Task: estimate the at 0 K, r2SCAN result for BeGeLi2Se4 (I-4, tetragonal).
Answer: max. clamped EO coefficient rij 3.88 pm/V, maximum clamped n³r/ε (ε along the applied field) 6.31 pm/V and maximum clamped electro-optic figure of merit n³r 49.5 pm/V

Task: estimate the at 0 K, r2SCAN+rVV10 result for BaGaNdO4 (P2_12_12_1, orthorhombic).
Answer: max. clamped EO coefficient rij 0.97 pm/V, maximum clamped electro-optic figure of merit n³r 8.0 pm/V and maximum clamped electro-optic figure of merit n³r/ε (ε along the field) 0.47 pm/V